Within r²SCAN on HSE06 geometries, an oxygen divacancy (VO–VO) in m-zirconium dioxide (charge +1, spin 1/2, on the O site with 4 Zr at a mean 2.21 Å and the O site with 3 Zr at a mean 2.09 Å, about C1 symmetry, nucleus: Zr with 6 O at 2.05 to 2.18 Å, 4.14 Å from the atom with the most spin) (remark: hardly checked against measurements for such a metal; the orbital term is left out, and may be large; the isotropic part lacks core polarization; in a test radical the isotropic part was over 25% off the all-electron value) is found to have an axial ⁹¹Zr hyperfine coupling b (A∥ = a + 2b) of -8.71 MHz.